1. LaCuSnSe3 (P21/m): r2SCAN+rVV10 quadrupole coupling size (Cu) 10.0 MHz, highest NQR line (Cu) 5.28 MHz, field gradient Vzz (Sn) -8.47 ×10²¹ V/m², field gradient's asymmetry (Sn) 0.01
2. Ru2Zn6Ga (C2/m): r²SCAN quadrupole coupling size (Ga) 51.8 MHz, highest NQR line (Ga) 26.1 MHz
3. Ba₂HfTcO₆ (No. 225): r²SCAN quadrupole coupling size (Hf) 30.3 MHz, highest NQR line (Hf) 6.49 MHz, field gradient Vzz (Tc) -0.115 ×10²¹ V/m², field gradient's asymmetry (Tc) 0.00, quadrupole coupling size (Tc) 0.357 MHz, highest NQR line (Tc) 0.060 MHz
4. Ba3GaAs (C2/m): r2SCAN+rVV10 quadrupole coupling size (As) 21.5 MHz, highest NQR line (As) 11.6 MHz
5. TaOCl₂ (No. 12): r2SCAN+rVV10 quadrupole coupling size (O) 0.904 MHz, highest NQR line (O) 0.270 MHz
6. C₁₂H₂₂ClNO₄ (No. 4): r2SCAN+rVV10 quadrupole coupling size (Cl) 5.12 MHz, highest NQR line (Cl) 2.67 MHz
7. Sr₂NiRh₂ (No. 64): r²SCAN quadrupole coupling size (Ni) 20.0 MHz, highest NQR line (Ni) 11.1 MHz, field gradient Vzz (Rh) 3.75 ×10²¹ V/m², field gradient's asymmetry (Rh) 0.53
8. Rb₂NiPt₂Se₄ (No. 69): r2SCAN+rVV10 quadrupole coupling size (Ni) 50.3 MHz, highest NQR line (Ni) 25.5 MHz, field gradient Vzz (Se) -8.10 ×10²¹ V/m², field gradient's asymmetry (Se) 0.88